DFT results

- TiSi2 [Cmcm], free-standing 4.28 nm thick (010) film, 31 atomic layers, both faces Si-terminated and cut 1.99 Å above the next Ti layer, 300 K, current along [100], by projection on atomic spheres: r2SCAN meta-GGA share of the ballistic conductance (layer 19 from the top, Si) 0.5 %, share of the ballistic conductance (layer 20 from the top, Ti) 5.6 %, share of the ballistic conductance (layer 21 from the top, Si) 1.1 %, share of the ballistic conductance (layer 22 from the top, Ti) 5.3 %, share of the ballistic conductance (layer 23 from the top, Si) 0.5 %, share of the ballistic conductance (layer 24 from the top, Si) 0.5 %
- MoH2Cp2 adsorbed on Mo(111): RPBE//rev-vdW-DF2 (remark: the same calculation in rev-vdW-DF2 missed its lab check; an adsorbate's ring lies on the surface, and has nearly left its metal; some starts fell apart, so it may be short-lived) adsorption energy (negative if bound) -2.78 eV, formation energy (against Mo(s), CH4(g) and H2(g)) 10.34 eV